Task: estimate the rev-vdW-DF2 result for the reaction Ru(cyclo[C(CHCH3)CHCHCHCH])(EtCp)* → Ru(EtCp)* + cyclo[C(CHCH3)CHCHCHCH]* on Ru(10-11) (remark: this method missed its lab check; close to its periodic image, so may depend on the cell's size; no saddle, and the path may rise further).
Answer: proposed-path barrier height above the adsorbed initial state 1.27 eV

Task: estimate the LAK with a full core hole on r²SCAN geometries result for an O atom (neighbours In at 2.07 Å (which has 6 O), In at 2.24 Å (6 O), In at 2.25 Å (6 O), In at 2.28 Å (6 O)) in amorphous In2O3 (defect-free, quenched sample 4, 1 eV broadening, energy scale calibrated to ZnO's measured peak) (remark: such values missed their lab check; a learned potential made the glass).
Answer: onset energy of the oxygen K-edge NEXAFS spectrum at the 0.25 Mb level 531.24 eV, O K-edge XAS centroid (528–548 eV) 538.22 eV, photon energy of the 1st of 3 absorption maxima at the oxygen K edge 533.5 eV, hν at the 2nd of 3 O K-edge absorption maxima 537.7 eV and energy position of peak 3 of 3 in the O K-edge absorption spectrum 545.0 eV

Q: What does GGA-PBEsol give for the band of the skeletal bend at N bonded to two C and Si (mixed with the motion of the slab's own bonds; the higher in wavenumber of 2 such; one mode per cell) at the reacting site after the step Hf(NEtMe)4 → Hf(NEtMe)3* + NEtMe* on p(2×2) asymmetric-dimer phase of bare Si(100) (1.2 nm² cell) (remark: not checked against measurements; the product may have lower forms; less sure, as it couples to atoms that were held; rough, from few k-points)?
A: The integrated IR absorption intensity per cell, summed over both in-plane polarisations is 1.4 km/mol.

Q: What does optB88-vdW//rev-vdW-DF2 give for I adatom overlayer on Al/Rh-terminated RhAl(110) (1.01 nm² cell) (remark: not checked against measurements)?
A: The average formation energy per adsorbate with respect to I2 gas, 1.0 adsorbates/nm² is -1.97 eV, the average formation energy per adsorbate with respect to I2 gas, 2.0 adsorbates/nm² is -1.97 eV, the average formation energy per adsorbate with respect to I2 gas, 3.0 adsorbates/nm² is -1.99 eV, the average formation energy per adsorbate with respect to I2 gas, 4.0 adsorbates/nm² is -2.02 eV, the average formation energy per adsorbate with respect to I2 gas, 4.9 adsorbates/nm² is -1.83 eV and the average formation energy per adsorbate with respect to I2 gas, 5.9 adsorbates/nm² is -1.71 eV.

Task: estimate the scalar-relativistic ωB97M-V result for an isolated Sn⁰–Hf⁰ atom pair (lowest electronic state found, head-on collision, by centre-of-mass energy) (remark: not checked against measurements).
Answer: distance of closest approach r0 at E = 300 eV 0.979 angstrom, distance of closest approach r0 at E = 1000 eV 0.735 angstrom and distance of closest approach r0 at E = 3000 eV 0.541 angstrom

Task: estimate the r²SCAN+rVV10 result for the 4-formula-unit SrTiO3 perovskite supercell with 1 Ba substituted for Sr ((001) film at +2% biaxial strain, space group Pmm2) (remark: not checked against measurements; functionals give different space groups; for one orientation of the dopants).
Answer: ECoN(Sr) 11.6, maximum atomic displacement of Sr relative to its ideal position 0.16 angstrom, average bond length dav of Ti 1.941 angstrom, minimum bond length around Ti 1.864 angstrom, ECoN(Ti) 5.3 and maximum atomic displacement of Ti relative to its ideal position 0.19 angstrom

Task: estimate the HSE06 on r²SCAN geometries result for an O atom (bonded to 1 In, 1 Ga and 1 Zn; 3.97 Å from the defect) at interstitial H (charge -1; as a hydroxyl; nearest metals Zn at 2.5 Å, Zn at 2.6 Å, In at 2.7 Å, Ga at 3.0 Å and Zn at 3.0 Å) in a-InGaZnO (In:Ga:Zn = 1:3:6) (remark: such values missed their lab check; a learned potential made the glass; it may ionize in a larger cell; metals trap two of the electrons, and in HSE06 such forms are almost never as stable as charge +1; includes a lasting rearrangement of the glass).
Answer: electric quadrupole coupling constant C_Q of the O-17 nucleus 5.65 MHz

Task: estimate the ωB97M-V//ωB97X-D3(BJ) result for gaseous IrOI2⁺ (singlet, cation of: diiodooxoiridium) (remark: a ground state's spin is unsure).
Answer: ΔE_elec(triplet − singlet) 0.07 eV

Q: What does binary-encounter-Bethe (BEB) theory on Hartree-Fock orbitals with an ωB97M-V threshold give for gaseous SiN (name: silicon mononitride)?
A: The peak electron-impact total ionization cross section (TICS) is 4.83 Å².

Task: estimate the optB88-vdW//rev-vdW-DF2 result for layer of N adatoms on the (100) surface of HfN with mixed Hf-N termination (1.03 nm² cell) (remark: not checked against measurements; the surface itself rearranges; the program warned about an electronic state; may be far too high, as forms that rebuild the surface were set aside).
Answer: average formation energy per adsorbate with respect to N2 gas, 5.8 adsorbates/nm² 0.32 eV, average formation energy per adsorbate with respect to N2 gas, 7.8 adsorbates/nm² 0.39 eV and average formation energy per adsorbate with respect to N2 gas, 9.7 adsorbates/nm² 0.42 eV

Q: What does PBEsol on r²SCAN geometries give for the twin lamella three spacings thick on (111) in AlN (space group F-43m) (both faces together) (remark: not checked against measurements)?
A: The fault energy per unit area is -155 mJ/m².

Q: What does r²SCAN give for the coincidence interface of RhAl(110) with O-terminated α-quartz SiO2(0001) (matched at 10:6 surface cells, rotated by 0°, SiO2 strained by 0.9% and -1.1%) (remark: an idealized interface; a lower structure may exist; the partner has distorted)?
A: The d_min(Al-O) across the interface is 1.72 angstrom, the d_min(Al-Si) across the interface is 2.69 angstrom, the d_min(Rh-O) across the interface is 2.26 angstrom and the d_min(Rh-Si) across the interface is 3.27 angstrom.